Calculated properties

compound & symmetry & case & theory & result \\
\hline
rhombohedral ordered NaI₀.₅Cl₀.₅ & R3̄m & - & r2SCAN shifted to the HSE06 gap + spin-orbit coupling & static refractive index n(0) 1.75; clamped-ion dielectric permittivity ε(∞) 3.05; index of refraction at 589 nm 1.78; birefringence Δn at long wavelengths 0.001; birefringence at 589 nm 0.001; Abbe number V_d 31 \\
tetragonal Ti₅GaSn₂ & I4/mcm & - & DFT-r2SCAN & NN Ga–Ga separation 2.56 Å; NN Ti–Ti separation 2.56 Å; nearest-neighbour bond length d(Ti–Ga) 2.73 Å; nearest-neighbour bond length d(Ti–Sn) 2.78 Å \\
tetragonal Fe₂TiSn & P4/mmm & - & DFT-r2SCAN & bare intraband plasma frequency ħω_p 4.31 eV; minimum unscreened plasma energy over polarizations 3.64 eV; energy of the lowest-lying plasmon 16.72 eV; plasmonic quality factor −ε_1/ε_2 at 633 nm 0.18; total solar absorptance of an opaque surface 42 %; daylight transmittance of a 10 nm film 29 % \\
orthorhombic La₄RhSi₃ & Pmm2 & - & DFT-r2SCAN & average Bader charge of La 1.24 e; average Bader charge of Rh -1.49 e; average Bader charge of Si -1.15 e \\
Li2BaSrH6 & Fm-3m & - & DFT-r2SCAN & energy above the convex hull 8 meV per atom; energy of cohesion 2.71 eV per atom; mass density 3.42 g/cc \\
tetragonal CoNiZn₂ & P4/mmm & - & DFT-r2SCAN & cobalt 3d density of states at the Fermi energy per eV per cobalt atom 0.67; nickel 3d density of states at the Fermi energy per eV per nickel atom 0.41; zinc 3d density of states at the Fermi energy per eV per zinc atom 0.015 \\
CoNi2IrAl4 & R-3m & - & DFT-r2SCAN & (ρλ)_max (worst transport axis) 16.2 ×10⁻¹⁶ Ω m²; spin polarization of the current 52 % \\
monoclinic C₅H₈Cl₃GaN₂ & C2/c & - & r2SCAN+rVV10 & nearest-neighbour bond length d(H–C) 1.08 Å; nearest-neighbour bond length d(N–C) 1.35 Å; nearest-neighbour bond length d(Ga–C) 1.98 Å; nearest-neighbour bond length d(Ga–Cl) 2.17 Å \\
trigonal CsNp(PO₄)₂ & P3̄ & 237Np Mössbauer parameters & DFT-r2SCAN & Np isomer shift relative to NpAl₂ -36 mm/s \\
monoclinic Cd(HSO₄)₂ & P2₁/c & - & r2SCAN+rVV10 & a-axis hole mass m_h,a 5.0 m₀; m_h* (⊥ ab plane) 28 m₀ \\
tetragonal PdZn₃ & I4/mmm & - & DFT-r2SCAN & interband imaginary permittivity ε″ at 3 eV 12; interband imaginary permittivity ε″ at 5 eV 6.5 \\
Zn2PbAs2 & P-3m1 & - & DFT-r2SCAN & small-sphere absorption in water over the 400–700 nm range 6.2 μm²/μm³; small-sphere absorption in water over the 700–1350 nm range 1.0 μm²/μm³ \\